{"compound": "Mg2WN3", "space_group": "C2/c", "method": "SG4", "enthalpy of formation [eV per atom]": -0.8}
{"compound": "BaIn4Sb2", "space_group": "C2/m", "method": "PBEsol", "enthalpy of formation [eV per atom]": -0.3}
{"compound": "Sc2In3YN6", "space_group": "P3m1", "method": "SCAN", "remark": "doubtful: it includes the strain energy of another functional's geometry", "enthalpy of formation [eV per atom]": -1.0}
{"compound": "Co5Ni3Ru2", "space_group": "Amm2", "method": "r2SCAN", "remark": "doubtful: it includes the strain energy of another functional's geometry", "enthalpy of formation [eV per atom]": 0.1}
{"compound": "Cu7Cd", "space_group": "Fm-3m", "method": "r²SCAN+SOC", "enthalpy of formation [eV per atom]": 0.1}
{"compound": "AuNi4In", "space_group": "P-6m2", "method": "SevenNet-l3i5 (machine-learned potential)", "enthalpy of formation [eV per atom]": 0.1}
{"compound": "ZrPtS3Se", "space_group": "Pm", "method": "LDA", "remark": "doubtful: it includes the strain energy of another functional's geometry", "enthalpy of formation [eV per atom]": -1.0}
{"compound": "Li3AuS2", "space_group": "R32", "method": "SG4", "enthalpy of formation [eV per atom]": -0.7}
{"compound": "NbRu2Al", "space_group": "P4/mmm", "method": "MACE-MPA-0 (machine-learned potential)", "enthalpy of formation [eV per atom]": -0.6}
{"compound": "CaLiBi", "space_group": "P63/mmc", "method": "PBEsol", "enthalpy of formation [eV per atom]": -0.8}
{"compound": "Cu3FePdNi3", "space_group": "P4mm", "method": "PBEsol", "enthalpy of formation [eV per atom]": 0.0}
{"compound": "W2Ir3Ru3", "space_group": "P-3m1", "method": "LDA", "enthalpy of formation [eV per atom]": -0.3}
{"compound": "B2Al4P3Sb3", "space_group": "P-4m2", "method": "LAK", "remark": "doubtful: it includes the strain energy of another functional's geometry", "enthalpy of formation [eV per atom]": 0.0}
{"compound": "PtCu5", "space_group": "P2/m", "method": "vdW-DF2", "enthalpy of formation [eV per atom]": -0.1}
{"compound": "UGeS", "space_group": "P4/nmm", "method": "r2SCAN", "remark": "doubtful", "enthalpy of formation [eV per atom]": -1.2}
{"compound": "GdYO4", "space_group": "C2/m", "system": "C2/m order with 64% unlike pairs", "method": "MACE-MPA-0 (machine-learned potential)", "enthalpy of formation [eV per atom]": -3.1}
{"compound": "Ir4Pt6Ni2CuAu3", "space_group": "P1", "method": "MACE-MPA-0 (machine-learned potential)", "enthalpy of formation [eV per atom]": 0.1}
{"compound": "MnRePt6Ni", "space_group": "Fmm2", "method": "r2SCAN", "remark": "doubtful", "enthalpy of formation [eV per atom]": -0.2}
{"compound": "LaPdGa", "space_group": "P-6m2", "method": "AM05", "enthalpy of formation [eV per atom]": -0.8}
{"compound": "ordered CdS0.25Se0.75", "space_group": "Cmmm", "method": "r2SCAN", "enthalpy of formation [eV per atom]": -0.7}
{"compound": "RuPd2NiSi4", "space_group": "Pm", "method": "HSE06", "remark": "doubtful: it includes the strain energy of another functional's geometry", "enthalpy of formation [eV per atom]": -0.7}
{"compound": "CoSn2 (cobalt distannide)", "space_group": "I4/mcm", "method": "PBEsol", "enthalpy of formation [eV per atom]": -0.1}
{"compound": "KGaSiS4", "space_group": "I-4", "method": "SevenNet-l3i5 (machine-learned potential)", "enthalpy of formation [eV per atom]": -0.9}
{"compound": "CaSnCl6", "space_group": "P312", "method": "MACE-MPA-0 (machine-learned potential)", "enthalpy of formation [eV per atom]": -1.6}